{"formula": "A15 V3Co", "case": "As_Co defect, 1/8 substitution", "xc": "r2SCAN", "substitution energy [eV]": -0.89}
{"formula": "orthorhombic perovskite KNbO3", "case": "Ca_K defect, 1/6 substitution", "xc": "r²SCAN+SOC", "substitution energy [eV]": -1.83}
{"formula": "A15 Mo3Al", "case": "Sn_Mo defect, 1/24 substitution", "xc": "PBEsol", "substitution energy [eV]": 2.20}
{"formula": "HgZn2Se3", "sg": "Cc, no. 9", "case": "As_Se defect (site 2 of 3), 1/18 substitution", "xc": "vdW-DF3-opt1", "remark": "doubtful: it includes the strain energy of another functional's geometry", "substitution energy [eV]": 1.60}
{"formula": "SrScP", "sg": "P4/nmm, no. 129", "case": "B_P defect, 1/8 substitution", "xc": "r2SCAN", "substitution energy [eV]": 3.14}
{"formula": "orthorhombic CaGeO3 perovskite", "case": "P_O defect (4-fold site), 1/24 substitution", "xc": "r²SCAN+D3(BJ)-ATM", "substitution energy [eV]": 8.02}
{"formula": "Zr6FeAs2", "sg": "P31m, no. 157", "case": "Ga_As defect, 1/6 substitution", "xc": "r²SCAN+rVV10", "substitution energy [eV]": 1.74}
{"formula": "Pd5CdP", "sg": "P4/mmm, no. 123", "case": "As_P defect, 1/4 substitution", "xc": "r²SCAN+SOC", "substitution energy [eV]": 0.58}
{"formula": "Zr5S2Se8", "sg": "P-1", "case": "Sb substituting for S, 1 in 4", "xc": "HSE06+D3(BJ)", "remark": "doubtful: it includes the strain energy of another functional's geometry", "substitution energy [eV]": 3.25}
{"formula": "HfPt2S3Se3", "sg": "P3m1, no. 156", "case": "Sb_Se defect (site 2 of 3), 1/12 substitution", "xc": "PBEsol", "remark": "doubtful: it includes the strain energy of another functional's geometry", "substitution energy [eV]": 2.17}
{"formula": "K4PdP2S8", "sg": "P-1, no. 2", "case": "Te_S defect (site 4 of 4), 1/16 substitution", "xc": "PBEsol", "substitution energy [eV]": 0.85}
{"formula": "GeS2", "sg": "I-42d, no. 122", "case": "W_Ge defect, 1/10 substitution", "xc": "MS-B86bl", "remark": "doubtful: it includes the strain energy of another functional's geometry", "substitution energy [eV]": 1.13}
{"formula": "Pt4GaSi", "sg": "P4/mmm, no. 123", "case": "Ge_Ga defect, 1/4 substitution", "xc": "HSE06", "substitution energy [eV]": 0.54}
{"formula": "MgHf2Zr", "sg": "P4mm, no. 99", "case": "Ca_Mg defect, 1/9 substitution", "xc": "HSE06", "substitution energy [eV]": 0.93}
{"formula": "ordered WS0.5Se1.5", "sg": "P3m1, no. 156", "case": "Cr_W defect (site 4 of 4), 1/12 substitution", "xc": "HSE06", "remark": "doubtful: it includes the strain energy of another functional's geometry", "substitution energy [eV]": 1.62}
{"formula": "Hf2CoGe2", "sg": "Cmmm, no. 65", "case": "Fe_Co defect, 1/6 substitution", "xc": "HSE06", "remark": "doubtful: it includes the strain energy of another functional's geometry", "substitution energy [eV]": -4.15}